gaseous SnMeI, name: iodo(methyl)tin | ωB97M-V//ωB97X-D3(BJ) | ground-state spin multiplicity: 1
gaseous Mn(CO)4⁺, cation of: tetracarbonylmanganese | ωB97M-V//ωB97X-D3(BJ) (remark: a ground state's spin is unsure) | ground-state spin multiplicity: 5
gaseous WCl4, name: tungsten tetrachloride | ωB97M-V//ωB97X-D3(BJ) | ground-state spin multiplicity: 3
gaseous Mo(O)HF2 | ωB97M-V//PBE0-D3(BJ) | ground-state spin multiplicity: 2
gaseous Pt(MeCp)2 | ωB97M-V//PBE0-D3(BJ) | ground-state spin multiplicity: 1
gaseous IrCl3⁺, cation of: iridium trichloride | ωB97M-V//ωB97X-D3(BJ) (remark: a ground state's spin is unsure) | ground-state spin multiplicity: 2
gaseous [VPh4]2 | ωB97M-V//PBE0-D3(BJ) (remark: a ground state's spin is unsure) | ground-state spin multiplicity: 3
gaseous GaMe(NHMe)⁺, cation of: methyl(methylamido)gallium | ωB97M-V//ωB97X-D3(BJ) | ground-state spin multiplicity: 1
gaseous CoI2 | ωB97M-V//PBE0-D3(BJ) (remark: spin-orbit coupling is treated only roughly) | ground-state spin multiplicity: 4
gaseous RhCp(C2H4)⁺, cation of: (cyclopentadienyl)(ethylene)rhodium | ωB97M-V//ωB97X-D3(BJ) | ground-state spin multiplicity: 2
gaseous Rh(CNMe)⁻, anion of: (methyl isocyanide)rhodium | ωB97M-V//ωB97X-D3(BJ) | ground-state spin multiplicity: 1
gaseous PdBr2⁻, anion of: palladium dibromide | ωB97M-V//ωB97X-D3(BJ) | ground-state spin multiplicity: 2
gaseous Fe(CO)4(NMe3) | ωB97M-V//PBE0-D3(BJ) | ground-state spin multiplicity: 1
gaseous IrCp(N2)⁻, anion of: (cyclopentadienyl)(dinitrogen)iridium | ωB97M-V//ωB97X-D3(BJ) | ground-state spin multiplicity: 2
gaseous Ru(CO)4(NH3) | ωB97M-V//PBE0-D3(BJ) | ground-state spin multiplicity: 1
gaseous OsCl3⁻, anion of: osmium trichloride | ωB97M-V//ωB97X-D3(BJ) | ground-state spin multiplicity: 5